Simulation summary

| formula | method | remark | atomic exchange rate per path, adatom with surface atom, at 25 °C [s⁻¹] | atomic exchange rate per path, adatom with surface atom, at 100 °C [s⁻¹] | atomic exchange rate per path, adatom with surface atom, at 250 °C [s⁻¹] | atomic exchange rate per path, adatom with surface atom, at 400 °C [s⁻¹] |
|---|---|---|---|---|---|---|
| isolated Co adatom on Cu(100) with 25% In in the top layer | transition-state theory on PBEsol with r²SCAN+rVV10's prefactor | not checked against measurements; the adatom is metastable, as it's lower once it enters or rearranges the surface; the added element's arrangement is assumed; the prefactor is assumed, and may be tenfold off | 1.4e+09 | 7.3e+09 | 4.8e+10 | 1.3e+11 |